Calculated properties

When rhombohedral CaMnF6 (R-3) is calculated with r2SCAN, the theoretical largest spacing between adjacent energy levels near the Fermi level is 3.583 eV and the theoretical energy of the lowest unoccupied state relative to the highest occupied state is 3.583 eV.
We ran PBEsol on a Co-for-Cu substitution in monoclinic Cu2Al2S3Se (C2) (1 in 8) (remark: doubtful) and found that its theoretical largest spacing between adjacent energy levels near the Fermi level is 0.204 eV.